Simulation summary

Within rev-vdW-DF2, Ni(CH2CHCH2)Cp adsorbed on Al/Ni-terminated NiAl(110) precovered with 10.7 H per nm² (surface cell area 0.94 nm²) is found to have a longest Ni-C bond length in the adsorbate of 2.18 Å and a longest C–C bond in the adsorbed species of 1.45 Å.